First-principles data

* aqueous H2O2 oxidation of the Si–H bond in the SiGe model cluster Si(GeH3)F2–H, multistep oxidation in 1 M etchant with 3 extra explicit solvent waters: ωB97M-V/C-PCM//B3LYP-D4 (remark: this method missed its lab check; probably too high, as this functional overestimates saddles with a long O-O bond) overall free-energy barrier ΔG‡ (25 °C, largest climb from the reactants or any earlier minimum) 102.9 kJ/mol, common logarithm of the transition-state theory (TST) rate per bond per second in 1 molar etchant at 25 °C -5.2
* aqueous cleavage of the Si-O bond of Si(CH3)3-OSi(OH)3 (a cluster model of a silylated oxide or low-k film) by H3PO4, direct mechanism with no adduct intermediate, 3 additional explicit waters, etchant concentration 1 mol/L: ωB97M-V/C-PCM//B3LYP-D4 (remark: this method missed its lab check) overall free-energy barrier ΔG‡ (25 °C, largest climb from the reactants or any earlier minimum) 108.1 kJ/mol, common logarithm of the transition-state theory (TST) rate per bond per second in 1 molar etchant at 25 °C -6.1
* aqueous Sn-O scission with H2SO4 as the etching species (Sn(OH)3-OSn(OH)3 cluster for SnO2), 3 additional explicit water molecules, 1 M preassociated etchant, incoming ligand binds to the metal first: r²SCAN-D4/SMD//B3LYP-D4 (remark: this method missed its lab check; the metal has fewer neighbors than in many solids, so may react far more easily than its film; the metal may hold too few waters; ωB97M-V's barriers on metals are below measured ones; forms with a further bridge, which can be much lower, were left out) overall free-energy barrier ΔG‡ (25 °C, largest climb from the reactants or any earlier minimum) 53.1 kJ/mol, lg(k/s⁻¹) per bond from Eyring theory at 25 °C and c(preassociated etchant) = 1 mol/L 3.5
* the aqueous cleavage of the Si-N bond of Si(NH2)3-NHSiH3 (a cluster model of silicon nitride) by HF, 3 further explicit waters, etchant at 1 mol/L, associative path: PBE0-D3(BJ)/SMD//B3LYP-D4 (remark: this method missed its lab check; probably overstates the barrier, as another protonated group would leave first; ωB97M-V's Si-N barriers are far below those from measured etch rates) overall free-energy barrier ΔG‡ (25 °C, largest climb from the reactants or any earlier minimum) 56.7 kJ/mol, common logarithm of the transition-state theory (TST) rate per bond per second in 1 molar etchant at 25 °C 2.9